DFT results

We ran r2SCAN meta-GGA on Rh diffusion via vacancies in tungsten silicide (WSi2) (I4/mmm) (W-site substitutional–vacancy pair, vacancy also on the W site) and found that its local magnetic moment on Rh in the transition state is 0 μ_B, its relaxation volume at the saddle point is 8.5 Å^3, its nearest rhodium-silicon distance at the transition state is 2.46 Å and its nearest rhodium-tungsten distance at the transition state is 3.00 Å.
When an In atom (bonded to 6 O; 3.95 Å from the defect) at an O vacancy holding one H (charge +1; as H on metal; the missing O was bonded to 2 In and 2 Zn; nearest metals Zn at 1.8 Å, In at 2.2 Å, In at 2.2 Å, Zn at 2.9 Å and Zn at 3.5 Å) in amorphous indium gallium zinc oxide with an atomic ratio of In:Ga:Zn = 5:1:3 is calculated with LAK on r²SCAN geometries (remark: such values missed their lab check, which had only other elements; a learned potential made the glass), the C_Q(¹¹⁵In) is -136 MHz.